{"formula": "orthorhombic Hg1 Pb1 Se4 Sn2", "sg": "Cmmm", "xc": "TM", "remark": "doubtful: it includes the strain energy of another functional's geometry", "ΔE vs. P2/m order [meV/atom]": -2.421}
{"formula": "Ge4Si5C3", "sg": "P3m1", "case": "-0.8% biaxial strain in the (0001) plane", "xc": "r2SCAN meta-GGA", "mean atomic volume [Å^3/atom]": 15.7}
{"formula": "trigonal Cr2 Sb1 Te6", "sg": "P-31m", "xc": "HSEsol", "largest atomic spin magnetic moment [μB]": 3.121}
{"formula": "cubic Co3 Ge1", "sg": "Pm-3m", "xc": "DFT-LDA", "remark": "doubtful", "mean atomic volume [Å^3/atom]": 10.5}
{"formula": "orthorhombic C1 Cr1 N2 Ti2", "sg": "Fmm2", "case": "at p = 4 GPa", "xc": "PBEsol+DMFT", "largest long-lived d-shell local moment in the paramagnetic state [μB]": 2.319, "largest instantaneous d-shell moment m_inst [μB]": 2.746}
{"formula": "rhombohedral Bi2 Hf1 O6 Pb1", "sg": "R3", "xc": "HSE06 hybrid DFT", "ΔH_f [eV atom⁻¹]": -1.82}
{"formula": "HfZrS4", "sg": "P-3m1", "xc": "TASK", "electron effective mass m* [m₀]": 0.81}
{"formula": "triclinic Cd2 Hg2 S3 Se3 Zn2", "sg": "P1", "case": "ordered P1 structure with 75% unlike-atom pairs", "xc": "r2SCAN meta-GGA", "electron effective mass m* [m₀]": 0.09}
{"formula": "tetragonal Ba4 Cd1 Sn8 Tl1 Zn6", "sg": "I-42m", "xc": "GGA-PBEsol", "computed band gap [eV]": 0.00}
{"formula": "L12 TiPt3", "case": "uniaxially strained by -1% along [001]", "xc": "DFT-LDA", "mean density of states in a window of roughly ±0.2 eV centred on E_F [states/eV per atom]": 0.483, "average Fermi velocity [10⁵ m/s]": 2.364}
{"formula": "hexagonal zinc telluride", "sg": "P6422", "xc": "SevenNet-l3i5 (machine-learned potential)", "bulk modulus B_0 [GPa]": 49, "measured": "ZnTe (cubic ZnS type, F-43m): bulk modulus 51 GPa (mean cation polyhedral modulus, equals crystal's by symmetry)"}
{"formula": "monoclinic Cs1 H5 K1 N1", "sg": "Cm", "xc": "r2SCAN meta-GGA", "mean atomic volume [Å^3/atom]": 18.1}